Computed values

ωB97M(2) with measured sublimation enthalpies run on the reaction RuCl4(g) + Si2H6(g) → Ru(s) + 2 SiCl2(g) + 3 H2(g) (remark: the same calculation in ωB97M-V missed its lab check) finished: change in enthalpy on reaction, ΔH, at 298 K = -2.89 eV
r²SCAN+rVV10 run on tetragonal (P42/nmc) HfO2 with Sc on 9.38% of the cation sites and P on 9.38% of the cation sites, stress-free, one quasi-random Hf26Sc3P3O64 cell (remark: the tetragonal cell is distorted, and is tetragonal only on average) finished: Q_Bader(Sc), mean = 2.14 e, Q_Bader(Hf), mean = 2.73 e, Q_Bader(P), mean = 3.87 e, Q_Bader(O), mean = -1.39 e
r²SCAN with HSE06 band edges run on monoclinic HfO2 (P21/c), interstitial Ni (remark: a lower state may be missing; less sure for a partly filled d or f shell; the host's gap may be too narrow) finished: (2+/3+) level relative to the valence band maximum = 0.68 eV, (2+/3+) level's depth below the conduction band minimum = 5.00 eV, (+/2+) level relative to the valence band maximum = 2.71 eV, (+/2+) level's depth below the conduction band minimum = 2.98 eV, (0/+) level relative to the valence band maximum = 3.97 eV, (0/+) level's depth below the conduction band minimum = 1.71 eV
PBEsol ΔSCF on r²SCAN geometries run on α-Al2O3 (R-3c), C on O's site, charge +2, atom: Al with 5 O at 1.78 to 2.01 Å and 1 C at 2.06 Å, 2.0 Å from the defect (remark: such values missed their lab check, which had only other elements) finished: binding-energy shift of the Al 2p photoemission peak from its position in the defect-free material = 0.72 eV
r²SCAN+rVV10 run on lanthanum-doped wurtzite Al0.83Sc0.17N (4.17% of cation sites), zero stress, single Al38Sc8La2N48 SQS, monodomain state finished: clamped-ion piezoelectric constant e33 = -0.54 C m⁻², relaxed-ion minus clamped-ion piezoelectric constant e33 = 2.35 C m⁻², clamped-ion elastic stiffness C33 = 400 GPa
transition-state theory on optB88-vdW//r²SCAN+rVV10 run on bare Cu(111), 3-hexyne adsorbed, 0.88 nm² cell, gas at 10 Pa (remark: not checked against measurements) finished: log10(θ) at adsorption-desorption equilibrium for the intact molecule, 250 °C, reactions ignored = -1.6
CCSD(T)//ωB97X-D3(BJ) run on gas-phase dissociation AlH(NMe2)2 → AlH(NMe2) + NMe2 (remark: not checked against measurements) finished: energy required to break the bond at T = 0 K = 3.97 eV
transition-state theory on rev-vdW-DF2//r²SCAN+rVV10 run on Co (0001), bare, reaction Hf(NMe2)4 → C8H23HfN4* + H* (by C-H scission; Hf(NMe2)4 = tetrakis(dimethylamido)hafnium) at a full inhibitor layer of acetic acid (bound by AcOH → C2H3O2* + ½ H2; 6.8 per nm²), 1.47 nm² surface unit cell, gas-phase pressure of 10 Pa (remark: not checked against measurements; a product has no bond to the surface, and might desorb; the inhibitors move aside, over an unknown barrier; with estimated vibrations) finished: log10 of the reverse rate constant in s⁻¹ at 250 °C = 4.3
PBEsol on rescaled r²SCAN geometries run on orthorhombic TiSi (Pnma, no. 62), unsupported 0.5-nm-thick nanosheet with (001) faces, made, 8-atomic-layer slab, Si/Ti-terminated on both sides with an as-cut spacing of 1.13 Å to the next Si/Ti layer, transport along [010] at 300 K (remark: not checked against measurements) finished: ballistic electrical conductance per unit transverse length = 4.87 G₀/nm, G_ballistic/A = 0.760 ×10¹⁵ S/m², ballistic G/A as a fraction of the bulk value = 2.89, relative conductivity σ/σ_bulk (constant-τ approximation, same τ for both) = 2.80
ωB97M-V/SMD//B3LYP-D4 run on first transition state in the aqueous cleavage of the Si-Si bond of Si(GeH3)2(OH)-SiH3 (a cluster model of SiGe) by water, 3 further explicit waters, in pure water, direct path with no adduct; at this point: Si-O forms, Si-Si breaks and H transfer finished: Si-Si WBO (bond to leaving group) = 0.15, net atomic charge of the silicon centre from intrinsic atomic orbitals = 1.09 e, charge of the departing Si atom in the intrinsic atomic orbital basis = -0.27 e, forming-bond Si–O Wiberg index = 0.66
DFT (PBEsol) run on amorphous SiO2 bearing 2.1 O-bound trimethylsilyl (TMS) groups and 2.1 OH per square nanometer, band of the antisymmetric Si-O stretch of OH bonded to Si (mixed with the motion of the slab's own bonds; one mode per cell), computational cell 1.5 nm² in area (remark: one small patch, and a learned potential made the glass) finished: average length of the stretching bonds = 1.607 angstrom
RPBE ΔSCF on r²SCAN+rVV10 geometries run on bare NiAl(110), I atom (bonded to 2 Ni and Al of the surface) of reacted HI (split into I (on Al and Ni) and H (on Ni)), coverage 1.08 per nm² (remark: its lab check passed, but had no case like this; other products may be lower) finished: E_B(I 3d5/2) (E_F = 0, calibrated to one experimental line) = 619.90 eV
r²SCAN ΔSCF run on monoclinic InGaZnO4 (P2/m, no. 10), In monovacancy (V_In), Ga and Zn ordered in rows, charge -3, on the In site with 6 O at 2.15 to 2.21 Å, atom: Zn with 5 O at 1.88 to 2.39 Å, 3.5 Å from the defect (remark: such values missed their lab check, which had only other elements) finished: binding-energy shift of the Zn 2p photoemission peak from its position in the defect-free material = -0.92 eV, initial-state component of the zinc 2p XPS chemical shift, referenced to the defect-free host = -0.90 eV, final-state contribution to the Zn 2p core-level shift relative to the perfect crystal = -0.02 eV
ωB97M-V/SMD//B3LYP-D4 run on Si–Ge bond cleavage in Si(GeH3)3-GeH3 (a cluster model of SiGe) by F⁻ in aqueous solution, 3 extra explicit H2O, [etchant] = 1 M, associative pathway (remark: this method missed its lab check; no saddle was found, so a constrained structure stands in for it) finished: ΔG(isolated reactants → transition state 2) for cleavage of the Si–Ge bond at 25 °C = 91.0 kJ/mol
r²SCAN+rVV10//rev-vdW-DF2 run on SiBr2 on the (111) surface of molybdenum (remark: the same calculation in rev-vdW-DF2 missed its lab check) finished: adsorption energy ΔE_ads (exothermic negative) = -4.16 eV, formation energy relative to HBr(g), SiH4(g) and H2(g) = -4.10 eV
r²SCAN+rVV10 run on (11-20) slab in vacuum with 3 cation layers cleaved from bulk wurtzite GaN (space group P6_3mc), no adsorbates (remark: not checked against measurements) finished: cation Bader charge averaged over cation layer 1 on both sides (layer 1 = outermost) = 1.50 e, cation Bader charge averaged over cation layer 2 on both sides (layer 1 = outermost) = 1.62 e